First-principles data

HSE gives the (Na_Zn–Cu_Zn) defect complex in wurtzite OZn (P6_3mc) (charge 0, spin 1, about Cs symmetry, nucleus: Zn with 4 O at 1.95 to 2.03 Å, 3.22 Å from the atom with the most spin, mean of 2 alike) (remark: the isotropic part lacks core polarization) a ⁶⁷Zn isotropic hyperfine interaction A_iso of -2.96 MHz and a ⁶⁷Zn anisotropic hyperfine constant b (A∥ = a + 2b) of 0.39 MHz.